## Pr2Zr2O5S2 (I4/mmm)
PET-OMat-S+D3(BJ) (machine-learned potential) results
volume: 17.5 Å³/atom

## Pb5SnZnSe7 (R3m), under uniaxial strain of +1% in the [0001] direction
BEEF-vdW results
volume: 29.8 Å³/atom

## Cd2In2O5 (R3m)
MACE-MPA-0 (machine-learned potential) results
formation energy: -1.43 eV/atom

## CaRuO4 (I4_1/amd), biaxially strained by -3% in the (001) plane
r²SCAN results
strain normal to the (001) plane: 2.032 %

## Pb3Sc4O9 (R3)
r²SCAN results
electron effective mass: 0.46 m_e

## PtAlO4 (P-42_1m)
PET-OMAD-S (machine-learned potential) results
volume: 9.8 Å³/atom

## AsInS2 (R3m)
PET-OMAD-S (machine-learned potential) results
remark: doubtful: it relaxed to a cell whose proportions differ from the given one's by over 8%
lowest optical phonon at the zone centre (negative if imaginary): 47.82 cm⁻¹

## MgCdSe2 (P-6m2)
PBEsol results
shear modulus (Hill average): 15.11 GPa
Young's modulus (Hill average): 41.47 GPa
elastic constant C11: 76.59 GPa
elastic constant C12: 59.93 GPa
elastic constant C13: 33.66 GPa
elastic constant C33: 82.05 GPa